RPBE//r2SCAN+rVV10 gives the reaction GeH3Cl(g) → GeH3* + Cl* (dissociative adsorption) at the two atoms of one dimer (bare Si and bare Si) on otherwise hydrogen-terminated Si(001)-2×1 surface (simulation cell of area 2.36 nm²) (remark: not checked against measurements) an initial-state adsorption energy ΔE_ads (negative if energetically favourable) of 0.01 eV and an E_rxn of the product vs. separated reactants of -2.12 eV.